crystal, case, functional, remark, segregation energy from a substitutional site in bulk CoSi2 (negative if bound) (most stable site) [eV]
W incorporated on the Si sublattice where Si-terminated CoSi2(111) meets N-terminated WC-type TaN(0001) in a coincidence lattice, "one solute per 0.86 nm² of interface, lattice-matched at 7:12 surface cells with a 10.9° twist, mismatch strain of -2.2% and -2.2% taken up by TaN", RPBE, "not checked against measurements; an idealized interface, with no sites tried inside the TaN; a lower structure may exist; the clean interface may be only metastable", -0.94